Computed values

Calculations on gaseous MnCp(CO)(CNMe)⁻ (doublet, anion of: carbonyl(cyclopentadienyl)(methyl isocyanide)manganese) with ωB97X-D3(BJ) yield a Hirshfeld ρs(CO ligand) of -0.17 and a Hirshfeld spin population on the methyl isocyanide ligand of -0.36.